{"compound": "monoclinic Mg3Na2F8", "space_group": "C2/m", "method": "r²SCAN+rVV10", "compression modulus [GPa]": 58}
{"compound": "tetragonal Al2ZnSe4", "space_group": "I-4", "method": "r²SCAN+rVV10", "compression modulus [GPa]": 48, "observed": "bulk modulus 43.7 GPa (defect chalcopyrite, second-order Birch-Murnaghan fit, high-pressure X-ray diffraction)"}
{"compound": "hexagonal SnHfSc", "space_group": "P63/mmc", "method": "GGA-PBEsol", "compression modulus [GPa]": 100}
{"compound": "orthorhombic Ga2SiO5", "space_group": "Pnnm", "method": "r²SCAN", "compression modulus [GPa]": 144}
{"compound": "tetragonal Ga2SbP", "space_group": "I-42d", "method": "r²SCAN+rVV10", "compression modulus [GPa]": 71}
{"compound": "CdSiN2", "space_group": "Pna21", "method": "r²SCAN", "compression modulus [GPa]": 190}
{"compound": "cubic W4TiZr", "space_group": "F-43m", "method": "r²SCAN", "compression modulus [GPa]": 224}
{"compound": "YScO3", "space_group": "P63cm", "method": "r²SCAN", "compression modulus [GPa]": 162}
{"compound": "Sr2Ca2Sb2O", "space_group": "I4/mmm", "method": "r²SCAN+rVV10", "compression modulus [GPa]": 51}
{"compound": "tetragonal Ni2MgTb2", "space_group": "P4/mbm", "method": "r²SCAN+rVV10", "compression modulus [GPa]": 76}
{"compound": "tetragonal Cu6ScSi2", "space_group": "P4/mmm", "method": "r²SCAN", "compression modulus [GPa]": 140}
{"compound": "rock-salt TbS", "method": "r²SCAN", "compression modulus [GPa]": 104}
{"compound": "monoclinic InSbSe", "space_group": "P21/m", "method": "r²SCAN+rVV10", "compression modulus [GPa]": 29}
{"compound": "orthorhombic PdNiTe", "space_group": "Pnma", "method": "r²SCAN+rVV10", "compression modulus [GPa]": 137}
{"compound": "orthorhombic GaY3O6", "space_group": "Cmc21", "method": "r²SCAN", "compression modulus [GPa]": 150}
{"compound": "tetragonal Al5CuS8", "space_group": "P-42m", "method": "r²SCAN", "compression modulus [GPa]": 53}
{"compound": "tetragonal BiIn2Se", "space_group": "I41/amd", "method": "r²SCAN+rVV10", "compression modulus [GPa]": 56}
{"compound": "hexagonal Al5Co2", "space_group": "P63/mmc", "method": "r²SCAN", "compression modulus [GPa]": 139}
{"compound": "wurtzite-kesterite ZnCu2SiS4", "method": "r²SCAN", "compression modulus [GPa]": 86}
{"compound": "MgAl2GeN4", "space_group": "I-42m", "method": "r²SCAN+rVV10", "compression modulus [GPa]": 191}
{"compound": "tetragonal Pb3MgCa4", "space_group": "I4/mcm", "method": "r²SCAN", "compression modulus [GPa]": 36}
{"compound": "hexagonal MgScSbTe", "space_group": "P63mc", "method": "r²SCAN+rVV10", "compression modulus [GPa]": 58}
{"compound": "orthorhombic Al2NbTiGe2", "space_group": "Amm2", "method": "r²SCAN", "compression modulus [GPa]": 129}
{"compound": "cubic AlTcTi2", "space_group": "Fm-3m", "method": "r²SCAN", "compression modulus [GPa]": 170}